Simulation summary

Bi2CrSbS6 in P21/c by r2SCAN+rVV10 -> ρ_calc 5.68 g/cm³, decomposition energy (negative if stable) 48 meV atom⁻¹, cohesive energy E_c 3.54 eV per atom
FeGa2Al in P21/c by DFT (r2SCAN) -> ρ_calc 5.99 g/cm³, decomposition energy (negative if stable) -3 meV atom⁻¹, cohesive energy E_c 3.63 eV per atom
La2FeTe4 in Fd-3m by r2SCAN+rVV10 -> ρ_calc 5.46 g/cm³, decomposition energy (negative if stable) 239 meV atom⁻¹, cohesive energy E_c 4.51 eV per atom, total DOS at the Fermi energy 0.02 per eV per atom
Rb2NiSe3 in P21/m by DFT (r2SCAN) -> ρ_calc 4.31 g/cm³, decomposition energy (negative if stable) 2 meV atom⁻¹, cohesive energy E_c 3.18 eV per atom